crystal & space group & system & functional & remark & result \\
\hline
one Sb atom on free-standing pristine monolayer GaSe & - & - & rev-vdW-DF2 on r2SCAN+rVV10 geometries & the same calculation in r2SCAN+rVV10 missed its lab check & E_sheet + E_free atom − E_sheet+atom at the most stable site 0.25 eV; transition-state energy relative to the isolated atom, for passage through the sheet 0.54 eV \\
Si-I & - & complex formed by a substitutional Al atom and a H interstitial defect, defect charge 0, Cs point symmetry & PBEsol at r2SCAN's lattice & - & d(H–Si) at the defect (64-atom host supercell, 1 k-point) 1.569 Å; d(Al–H) at the defect (64-atom host supercell, 1 k-point) 1.715 Å \\
hydroxylated α-cristobalite SiO2(101) (single silanols, 4.9 OH/nm²) & - & band of the rock of CH3 bonded to C (the lower in wavenumber of 2 such; 2 modes per cell) at the reacting site after the step O-H* + Hf(MeCp)2Me(OMe) → O-Hf(MeCp)2(OMe)* + CH4, 1.6 nm² surface cell & r2SCAN+rVV10 & the product may have lower forms & assigned motion's contribution to the vibrational band 65 % \\
BiRe2O6 & C2/c & structure optimized with r2SCAN, axes chosen so that a > c > b & LAK & - & vF (Fermi-surface average) 3.48 ×10⁵ m/s \\
CCN* → C2* + N* on Ru(0001) & - & - & harmonic transition-state theory on optB88-vdW//rev-vdW-DF2 & the same calculation in rev-vdW-DF2 missed its lab check on barriers & decadic logarithm of the forward rate coefficient in s⁻¹ at 200 °C -1.0; decadic logarithm of the forward rate coefficient in s⁻¹ at 300 °C 1.2; decadic logarithm of the forward rate coefficient in s⁻¹ at 400 °C 2.8; log10 of the reverse rate constant in s⁻¹ at 300 °C, per site at unit coverages -4.3 \\
H adatom on W(110) & - & - & transition-state theory on r2SCAN+rVV10 & this method missed its lab check on barriers; only a scale, as the barrier is under 3 kT & adatom hop rate per path along the easy diffusion direction at 250 °C 1.5e+12 s⁻¹; adatom hop rate per path along the easy diffusion direction at 400 °C 2.5e+12 s⁻¹ \\
clean NiO(100) surface & - & reaction Ni* + TiF4(g) → [1 Ti in Ni's place, with 2 F adsorbed]* + NiF2(g) at a top Ni atom (originally bonded to 5 O), 1.38 nm² supercell & rev-vdW-DF2//r2SCAN+rVV10 & not checked against measurements & reaction energy for the conversion step 1.69 eV \\
electron-induced loss of a singly charged hydrogen cation from gas-phase NH2OH leaving neutral H2NO and 2 free electrons & - & parent molecule: hydroxylamine & r2SCAN-D4//ωB97X-D3(BJ) & - & thermochemical threshold at 0 K 16.55 eV \\